According to r2SCAN+U, FeCr₃O₆ (R3, rhombohedral) has a calculated minimum vertical gap between the valence and conduction bands of 2.00 eV.
At the DFT-PBEsol level, a BaAg₃AlSi(213̄1) slab (P6̄m2, hexagonal) shows a surface energy per unit area of 0.75 J m-2.
According to r2SCAN with the coupling to phonons, ScNb₅C₆ (P4/mmm, tetragonal) (spin-orbit: if heavy) has a Sommerfeld coefficient γ (r2SCAN, SOC-corrected where applicable) of 16.87 mJ/(mol K²).
At the DFT-PBEsol level, a Li₂In₃Ge₃(010) slab (Imm2, orthorhombic) shows a surface energy per unit area of 0.70 J m-2.
According to DFT-r2SCAN, sulvanite-type copper tantalum sulfide (P4̄3m, cubic) has a crystal density of 5.01 g cm⁻³, a formation energy with respect to competing phases of -64 meV/atom and a cohesive energy Ec of 4.65 eV atom⁻¹.
According to r2SCAN+rVV10, the (101) surface of RbPrZnS3 (Pnma) has a surface energy per unit area of 0.61 J m-2.
According to DFT-HSE06, aluminum arsenate (AlAsO₄) (Cmmm, orthorhombic) (temperature: 300) has a lattice thermal conductivity along the c axis at 300 K (BTE, HSE06) of 70.75 W m⁻¹ K⁻¹.
According to strained cells' levels (r2SCAN, without spin-orbit coupling), ordered PbAs₀.₂₅P₀.₇₅ (P3̄, trigonal) (temperature: 600, bands: hse06, carriers: holes, doping: 19) has a deformation potential E_def of the valence band of 1.4 eV.
At the Boltzmann equation in r2SCAN+U, with Hg's mass set to 112.4 level, mercury ferrite (HgFe₂O₄) (Fd3̄m, cubic) (temperature: 300, grain: 50, mass of: Hg, mass: 112.4) (remark: without scattering by spins) shows an average lattice thermal conductivity at 300 K (BTE, r2SCAN+U) with the atomic mass of one element changed of 4.06 W m⁻¹ K⁻¹, a lattice thermal conductivity along the most conductive direction at 300 K from the Boltzmann transport equation (r2SCAN+U, atomic mass of one element changed) of 4.06 W m⁻¹ K⁻¹, a lattice thermal conductivity along the least conductive direction at 300 K (BTE, r2SCAN+U, atomic mass of one element modified) of 4.06 W m⁻¹ K⁻¹, a ratio of highest to lowest directional lattice thermal conductivity at 300 K from the Boltzmann transport equation with r2SCAN+U and a modified atomic mass for one element of 1.00, an average κL without isotope scattering at 300 K (r2SCAN+U BTE, one element's mass changed) of 4.07 W m⁻¹ K⁻¹ and an a-axis phonon thermal conductivity κph at T = 300 K (Boltzmann transport, r2SCAN with Hubbard U, one element's mass artificially changed) of 4.06 W m⁻¹ K⁻¹.
At the DFT-r2SCAN level, ZnSnAsP (I2₁2₁2₁, orthorhombic) shows a crystal density of 5.04 g cm⁻³, a formation energy with respect to competing phases of 5 meV/atom and a cohesive energy Ec of 3.00 eV atom⁻¹.
At the r2SCAN+rVV10, with independent particles level, Hg2Ta3Se6 (P3m1) (gap: HSE06) shows a film thickness required to reach an optical density of 3 at 193 nm of 52 nm, an index of refraction of the film at 193 nm of 1.89 and a 193 nm k value of the film of 2.03.
According to Boltzmann equation in r2SCAN, ZrAuAl (F-43m) (temperature: 300) has an average κL at 300 K (BTE, r2SCAN) of 19.68 W m⁻¹ K⁻¹, a lattice thermal conductivity along the least conductive direction at 300 K (BTE, r2SCAN) of 19.68 W m⁻¹ K⁻¹, a max/min LTC anisotropy at 300 K (DFT-r2SCAN + BTE) of 1.00, a r2SCAN Boltzmann-equation mean phonon linewidth relative to frequency at 300 K of 0.63 % and a proportion of κL due to wave-like phonon tunnelling at 300 K (Boltzmann equation, r2SCAN) of 0.46 %.
According to DFT-r2SCAN, NaCuSi (Pnma) has a crystal density of 3.93 g cm⁻³, a formation energy with respect to competing phases of 81 meV/atom, a cohesive energy Ec of 3.22 eV atom⁻¹ and a DOS at the Fermi level of 0.13 per eV per atom.
At the DFT-r2SCAN level, Pt₈Si₃B (Cm, monoclinic) shows an atomic volume of 14.9 A^3/atom.
At the DFT-r2SCAN level, Al₂Ti₃Si₂O₁₃ (P31m, trigonal) shows an electronic part of the relative permittivity (εel) of 3.85, a lowest optical phonon frequency ω_opt(Γ) of 97 cm⁻¹ and a highest zone-centre phonon wavenumber with the longitudinal-optical (LO) correction of 1291 cm⁻¹.
According to DFT-r2SCAN, LiAg₂Sb (I4/mmm, tetragonal) has a minimum over directions of the r2SCAN phonon-limited resistivity ρ at 300 K of 24.00 micro-ohm cm, a ratio of the largest to the smallest principal resistivity calculated with r2SCAN of 1.50, a phonon-limited resistivity at 77 K from the Ziman formula (r2SCAN) of 6.45 micro-ohm cm, a r2SCAN phonon-limited TCR at 300 K of 0.346 % per K, a Drude momentum relaxation time at T = 300 K calculated with r²SCAN of 9.5 fs and a r2SCAN plasma frequency of 4.08 eV.
According to DFT-r2SCAN, a Sr₆La₃Ga₂GeV₆O₂₇(0001) slab (P3̄1m, trigonal) has a surface energy per unit area of 0.93 J m-2.
At the r2SCAN+rVV10 level, In₂SnSe₃ (P3̄m1, trigonal) shows a polarization-dependent reflectance difference (633 nm) of 2 points and a red-green coordinate a* minus yellow-blue coordinate b* of 6.0.
According to DFT-r2SCAN, Cs₂TlCuVTe₄ (C2, monoclinic) (remark: the magnetic order is undecided) has a magnetic moment of 0.11 μ_B/atom.
At the DFT-r2SCAN level, Sc₂NiCu (Fm3̄m, cubic) shows a formation energy per atom of -0.36 eV atom⁻¹.
At the DFT-r2SCAN level, a (001) slab of imiterite (Ag₂HgS₂) (P2₁/c, monoclinic) (remark: perhaps lowered by a distortion) shows a surface energy per unit area of 0.31 J m-2.
At the r2SCAN+rVV10 level, ZnInOF₃ (Amm2, orthorhombic) shows a formation energy per atom of -2.43 eV atom⁻¹.
At the DFT-r2SCAN level, Sn₅VO₃ (P2₁, monoclinic) shows an incompressibility of 48 GPa.
At the DFT-r2SCAN level, Bi2SnS4 (R-3m) shows an incompressibility of 26 GPa.